First-principles data

compound; symmetry; functional; result
ZnHCl; P21/c; r2SCAN+rVV10 shifted to the HSE06 gap; "onset of direct absorption at 1 per μm 5.25 eV; computed onset above band gap 0.12 eV; onset of direct absorption at 10 per μm 5.79 eV; direct absorption at 589 nm 0.00 per μm; efficiency of an ideal solar cell 0.5 μm thick by direct absorption 0.0 %"
Pb4GeTe5; I4; r2SCAN+rVV10; computed least direct gap with spin-orbit coupling 0.29 eV
CrFe4Pd15; P4/mmm; r2SCAN; "states at the Fermi level per eV per atom of its element (Cr 3d) 1.27; states at the Fermi level per eV per atom of its element (Fe 3d) 0.41; states at the Fermi level per eV per atom of its element (Pd 4d) 0.54"
NbTe2I2; C2/m; r2SCAN+rVV10; "electrons per atom (filled shells, Nb 4d) 4.2; band centre from the valence band top (filled shells, Nb 4d) -2.45 eV; electrons per atom (filled shells, Te 5s) 1.8; band centre from the valence band top (filled shells, Te 5s) -11.45 eV; electrons per atom (filled shells, Te 5p) 4.0; band centre from the valence band top (filled shells, Te 5p) -3.25 eV"
ScB12C2; Imma; r2SCAN; "nearest neighbours (B–B) 1.64 Å; nearest neighbours (B–C) 1.64 Å; nearest neighbours (Sc–C) 2.38 Å"
Ba2Au6ZnGa; R-3m; r2SCAN; "interband ε2 (0.5 eV) 50; interband ε2 (0.75 eV) 45; interband ε2 (1 eV) 34; interband ε2 (1.25 eV) 27; interband ε2 (1.5 eV) 19; interband ε2 (2 eV) 13"
PrCo2Ga; P2/m; r2SCAN; "plasma frequency 3.05 eV; rms Fermi velocity 3.85 ×10⁵ m/s; resistivity times mean free path 22.0 ×10⁻¹⁶ Ω m²; lowest plasma frequency 2.64 eV; highest plasma frequency 3.56 eV; resistivity times mean free path along best axis 16.4 ×10⁻¹⁶ Ω m²"
SrMnAsF; P4/nmm; r2SCAN; "field gradient Vzz (F) 0.50 ×10²¹ V/m²; field gradient's asymmetry (F) 0.00"
TmNiSi2; Cmcm; r2SCAN; "shear modulus 71.3 GPa; Young's modulus 182 GPa; Poisson ratio 0.28; density 7.54 g/cm³; hydrostatic bulk modulus 136 GPa; universal anisotropy index 0.32"
Tl6PaCl12; R-3; r2SCAN+rVV10; magnetic moment 0.05 μB per atom
CsSnAsBr6; P312; r2SCAN+rVV10 shifted to the HSE06 gap; "refractive index at long wavelengths 2.07; electronic permittivity 4.30; refractive index at 589 nm 2.20; birefringence at long wavelengths 0.040; birefringence at 589 nm 0.054; Abbe number 11"
Rb2NpF6; Cmcm; r2SCAN; volume 17.4 Å³ per atom
P4N4F8; P21/c; r2SCAN+rVV10; "electron mass (at 5° from a) 0.55 m_e; electron mass (along b) 0.61 m_e; electron mass (at 5° from the normal to the ab plane) 0.63 m_e"
RbLuFeO3; Cmcm; r2SCAN+U shifted to the HSE06 gap; "refractive index at long wavelengths 1.89; electronic permittivity 3.58; refractive index at 589 nm 1.96; birefringence at long wavelengths 0.165; birefringence at 589 nm 0.206; onset of direct absorption at 1 per μm 2.73 eV"
Fe4Pd5Au; P4/mmm; r2SCAN; "electrons per atom (filled shells, Fe 3d) 6.5; band centre from the Fermi level (filled shells, Fe 3d) -3.30 eV; electrons per atom (filled shells, Pd 4d) 9.3; band centre from the Fermi level (filled shells, Pd 4d) -3.30 eV; electrons per atom (filled shells, Au 5d) 9.7; band centre from the Fermi level (filled shells, Au 5d) -4.40 eV"
ScTi2Sb; Cmcm; r2SCAN; "shear modulus 47.5 GPa; Young's modulus 122 GPa; Poisson ratio 0.29; density 5.39 g/cm³; hydrostatic bulk modulus 97.1 GPa; universal anisotropy index 1.7"
RbPbCuBr4; P21/m; r2SCAN+rVV10; computed band gap 2.34 eV
BiIn2UO8; Cmmm; r2SCAN; computed band gap 0.00 eV
Sc2CoAuC; P4/mmm; r2SCAN; "electrons per atom (filled shells, C 2p) 3.6; band centre from the Fermi level (filled shells, C 2p) -3.80 eV"
CrTiO3(OH); Pmc21; r2SCAN+U; "quadrupole coupling size (Ti) 15.7 MHz; highest NQR line (Ti) 3.14 MHz; field gradient Vzz (H) 4.01 ×10²¹ V/m²; field gradient's asymmetry (H) 0.01; quadrupole coupling size (H) 0.277 MHz; highest NQR line (H) 0.209 MHz"
FrReF6; R-3m; r2SCAN; magnetisation 0.15 T
Bi2Mo3O10(TeO3)2; C2/c; r2SCAN; "computed least direct gap 2.84 eV; computed band gap with spin-orbit coupling 2.75 eV"
Ag2Co2GeO6; C2/m; r2SCAN+U; "mean Bader charge (Ag) 0.68 e; mean Bader charge (Co) 1.48 e; mean Bader charge (Ge) 2.47 e; mean Bader charge (O) -1.13 e"
La5MgZn4; P4/mmm; r2SCAN; magnetic moment 0.00 μB per atom
KNbBr6; F-43m; r2SCAN+rVV10; volume 34.5 Å³ per atom
Hf4Rh5Ir; C2/m; r2SCAN; "interband ε2 (3 eV) 17; interband ε2 (5 eV) 15"
Pd3Au2Zn2; C2/m; r2SCAN; "plasma frequency 6.26 eV; rms Fermi velocity 8.11 ×10⁵ m/s; resistivity times mean free path 10.6 ×10⁻¹⁶ Ω m²; lowest plasma frequency 5.72 eV; highest plasma frequency 6.59 eV; resistivity times mean free path along best axis 9.71 ×10⁻¹⁶ Ω m²"
Rb4U3PuO12; C2/m; r2SCAN+U; "mean Bader basin volume (Rb) 22.3 Å³; mean Bader basin volume (U) 15.0 Å³; mean Bader basin volume (Pu) 16.3 Å³; mean Bader basin volume (O) 14.7 Å³"
CaMgZn4; F-43m; r2SCAN; "interband ε2 (3 eV) 5.9; interband ε2 (5 eV) 2.9"
Cs2MnI5; P4/mmm; r2SCAN+U+rVV10; states at the Fermi level 0.34 per eV per atom
aurivilliusite (Hg2OI); -; r2SCAN+rVV10; "mean Bader charge (Hg) 0.69 e; mean Bader charge (O) -0.96 e; mean Bader charge (I) -0.41 e"
Mn4GeAs3; Pmm2; r2SCAN; magnetic moment 1.75 μB per atom